Simulation summary

WAs2 (I4/mcm, no. 140) by DFT (PBEsol) → volume 17 Å³ per atom
B2Sc3N4P (I-4m2) by DFT (PBEsol) → lowest optical phonon at the zone centre (negative if imaginary) -353.4 cm⁻¹